{"formula": "MoSi2-type PdTi2", "case": "lead at the palladium position (PbPd), 1 in 9", "xc": "OFR2", "density of states within about 0.4 eV of the Fermi level [states/eV per atom]": 0.817}
{"formula": "SnPd4Mg5", "sg": "P4/mmm", "case": "indium at the magnesium position (InMg) (site 3 of 3), 1 in 20", "xc": "rev-vdW-DF2", "density of states within about 0.4 eV of the Fermi level [states/eV per atom]": 0.331}